With r²SCAN, we obtain for Li on Ga's site in zinc-blende GaP [F-43m] (net spin 1 μB at charge -1 and 0 μB at charge -2) (remark: depends on the cell's size; such energies were too low in their lab check) an E_em for electron capture at q = -1 (vertical, if radiative) of 1.44 eV, an E_opt (vertical), electron photoionization to the conduction band from charge -2 of 1.57 eV, a vertical emission energy for recombination of a valence band hole with the defect in charge state -2 of 0.27 eV and an optical ionization energy (vertical) for hole detrapping from charge -1 of 0.40 eV. With r²SCAN, we obtain for a pair made of Ta replacing Hf and an interstitial H atom (Ta_Hf–H_i) in HfZrO4 [Pc] (net spin 1 μB at charge +1 and 0 μB at charge 0, in a metastable form at charge +1) (remark: one charge is never the lowest (negative U); the host also self-traps holes; such energies were too low in their lab check) a vertical emission energy for recombination of a valence band hole with the defect in charge state 0 of 0.11 eV. Calculations on a pair made of a substitutional C atom and a substitutional N atom (CSi–NSi) in c-Si (net spin 1 μB at charge 0 and 0 μB at charge -1) with r²SCAN (remark: such energies were too low in their lab check) yield an E_em for electron capture at q = 0 (vertical, if radiative) of 0.33 eV, an E_opt (vertical), electron photoionization to the conduction band from charge -1 of 0.49 eV, a vertical emission energy for recombination of a valence band hole with the defect in charge state -1 of 0.28 eV and an optical ionization energy (vertical) for hole detrapping from charge 0 of 0.45 eV. Calculations on Zn on Hf's site in HfSiO4 [I41/amd] (net spin 2 μB at charge +2 and 1 μB at charge +1) with DD-r2SCAN (remark: the same atoms are lower as another defect; such values missed their lab check) yield an E_em for electron capture at q = +2 (vertical, if radiative) of 6.17 eV and an optical ionization energy (vertical) for hole detrapping from charge +2 of 2.41 eV. Calculations on an interstitial B atom (B_i) in quartz (SiO2) [P3_221] (net spin 1 μB at charge +2 and 0 μB at charge +1, in a metastable form at charge +1) with DD-r2SCAN (remark: one charge is never the lowest (negative U); such values missed their lab check) yield an E_em for electron capture at q = +2 (vertical, if radiative) of 2.48 eV, an E_opt (vertical), electron photoionization to the conduction band from charge +1 of 8.36 eV, a vertical emission energy for recombination of a valence band hole with the defect in charge state +1 of 2.22 eV and an optical ionization energy (vertical) for hole detrapping from charge +2 of 8.10 eV. Calculations on Cu replacing Zr (CuZr) in monoclinic ZrO2 [P2_1/c] (net spin 0 μB at charge -1 and 1 μB at charge -2) with HSE06 (remark: the spin is unsure; the host also self-traps holes; such energies were too low in their lab check) yield a vertical emission energy for recombination of a valence band hole with the defect in charge state -2 of 0.32 eV and an optical ionization energy (vertical) for hole detrapping from charge -1 of 2.56 eV. Calculations on a pair made of Ga replacing Si and a Ge monovacancy (GaSi–VGe) in zinc-blende SiGe [F-43m] (an ordered alloy, net spin 0 μB at charge +1 and 1 μB at charge 0) with HISS (remark: the same atoms are lower as another defect; such values missed their lab check) yield an E_em for electron capture at q = +1 (vertical, if radiative) of 1.11 eV, an E_opt (vertical), electron photoionization to the conduction band from charge 0 of 1.35 eV and an optical ionization energy (vertical) for hole detrapping from charge +1 of 0.24 eV. With HSE06, we obtain for N replacing O (NO) in theta-Al2O3 (on the O site with 3 Al neighbours at a mean 1.83 Å, net spin 0 μB at charge +3 and 1 μB at charge +2) (remark: it has rearranged away from the named sites; the same atoms are lower as another defect; a lower electronic state was found; such energies were too low in their lab check) an E_em for electron capture at q = +3 (vertical, if radiative) of 0.95 eV and an optical ionization energy (vertical) for hole detrapping from charge +3 of 5.62 eV.